Q: What does GGA-PBEsol give for GeSb2Te4 (GST124) in I-4m2 (pressurized to 3 GPa)?
A: The cell length a is 5.917 Å, the unit-cell edge length c is 11.61 Å, the ρ is 6.754 g cm⁻³, the mean nearest-neighbor separation is 2.908 Å and the mean first-shell distance ⟨R⟩ for the Te site is 2.956 Å.
As measured, GeSb2Te4 (stable, layered, R-3m) at ambient pressure has a density of 6.467 g/cm³ (calculated from lattice parameters).

Q: What does PBE+D3(BJ) give for VPtTe4 in P2/m (-1.5% uniaxial strain along [001])?
A: The cell length a is 5.677 Å, the unit-cell edge length b is 3.862 Å, the unit-cell edge length c is 6.745 Å, the ρ is 8.494 g cm⁻³, the mean nearest-neighbor separation is 2.693 Å and the shortest Te–neighbor distance in the first coordination shell is 2.680 Å.